First-principles data

a-SiO2 (4.1 OH/nm²), Mo atom (in C8H25MoN4; bonded to 4 N, and to 2 O of the surface) of reacted Mo(NMe2)4 (turned into C8H25MoN4 (with H from the slab, on O)), adsorption density 0.69 nm⁻²; HSE06 ΔSCF on r2SCAN+rVV10 geometries (remark: not checked against measurements; one small patch, and a learned potential made the glass; the surface is metastable, as it has a lower form; other products may be lower; less sure for a transition metal in a compound); core-level Mo 3d5/2 binding-energy shift (relative to Mo bonded to 4 N in gaseous Mo(NMe2)4): 0.35 eV
hydroxylated monoclinic HfO2(-111), with 2.3 terminal OH and 2.3 bridging OH per nm², Mo atom (in Cl4Mo; bonded to 4 Cl, and to 2 O of the surface) of the adsorbed product of the step O-H* + MoCl5 → O-MoCl4* + HCl, coverage 0.76 per nm²; HSE06 ΔSCF on r2SCAN+rVV10 geometries (remark: not checked against measurements; the product may have lower forms; about the mean of a spin-split line; functionals disagree widely; less sure for a transition metal in a compound); core-level Mo 3d5/2 binding-energy shift (relative to Mo bonded to 6 C in gaseous hexacarbonylmolybdenum): 2.60 eV